Simulation summary

1. In4P2AsSb [P-42m]: PBE (remark: doubtful) Hill-averaged shear modulus GH 21.54 GPa, E_VRH 56.39 GPa, elastic constant C11 67.60 GPa, elastic constant C12 41.81 GPa, elastic constant C13 37.62 GPa, elastic constant C33 73.47 GPa
2. Pt2NCl [#115]: PET-OMat-S (machine-learned potential) Hill-averaged shear modulus GH 23.65 GPa, E_VRH 66.60 GPa, elastic constant C11 173.4 GPa, elastic constant C12 61.23 GPa, elastic constant C13 108.1 GPa, elastic constant C33 224.1 GPa
3. Fe6CoPd [Amm2]: PET-OMat-S (machine-learned potential) Hill-averaged shear modulus GH 71.43 GPa, E_VRH 188.2 GPa, Poisson's ratio (Voigt–Reuss–Hill average) 0.317, longitudinal sound velocity vl (polycrystalline) 5.609 km s⁻¹, shear sound speed (polycrystalline) 2.903 km s⁻¹, Debye temperature from elastic constants 419.6 K
4. Cd2ZnSTe2 [#156]: Stillinger-Weber (force field) Hill-averaged shear modulus GH 21.88 GPa, E_VRH 57.51 GPa, elastic constant C11 78.36 GPa, elastic constant C12 37.95 GPa, elastic constant C13 34.87 GPa, elastic constant C33 93.83 GPa
5. CaTi2SnO6 [P4/mmm]: PBEsol Hill-averaged shear modulus GH 101.1 GPa, E_VRH 257.6 GPa, elastic constant C11 342.8 GPa, elastic constant C12 114.9 GPa, elastic constant C13 114.7 GPa
6. Te [#221]: PBE (remark: doubtful) Hill-averaged shear modulus GH 7.57 GPa, E_VRH 21.63 GPa, elastic constant C11 77.22 GPa, elastic constant C12 36.99 GPa; vs experimental value: Te (P3121): shear modulus 15.4 GPa, Young's modulus 41.3 GPa (298 K, crystallographic direction not reported)
7. Ti4HfCN4 [#160]: PET-OMat-S (machine-learned potential) Hill-averaged shear modulus GH 159.5 GPa, E_VRH 395.3 GPa, elastic constant C11 456.9 GPa, elastic constant C12 142.2 GPa, elastic constant C13 157.0 GPa, elastic constant C33 447.2 GPa
8. GaAl4Sb5 [R3m]: PET-OMat-S (machine-learned potential) Hill-averaged shear modulus GH 28.09 GPa, E_VRH 70.63 GPa, elastic constant C11 90.74 GPa, elastic constant C12 29.90 GPa, elastic constant C13 24.52 GPa, elastic constant C33 96.56 GPa
9. ZrTa3Si4 [Pm]: PET-OMat-S (machine-learned potential) Hill-averaged shear modulus GH 101.9 GPa, E_VRH 258.6 GPa, Poisson's ratio (Voigt–Reuss–Hill average) 0.268, longitudinal sound velocity vl (polycrystalline) 5.746 km s⁻¹, shear sound speed (polycrystalline) 3.234 km s⁻¹, Debye temperature from elastic constants 426.1 K
10. YCuOTe [#25]: PBEsol Hill-averaged shear modulus GH 30.70 GPa, E_VRH 81.57 GPa, Poisson's ratio (Voigt–Reuss–Hill average) 0.328, longitudinal sound velocity vl (polycrystalline) 4.458 km s⁻¹, shear sound speed (polycrystalline) 2.255 km s⁻¹, Debye temperature from elastic constants 275.6 K
11. Hg2PBr [#160]: SevenNet-l3i5 (machine-learned potential) Hill-averaged shear modulus GH 5.31 GPa, E_VRH 13.80 GPa, elastic constant C11 51.08 GPa, elastic constant C12 25.86 GPa, elastic constant C13 2.92 GPa, elastic constant C33 4.13 GPa
12. La2YAlO6 [Amm2]: MACE-MPA-0 (machine-learned potential) Hill-averaged shear modulus GH 59.50 GPa, E_VRH 154.8 GPa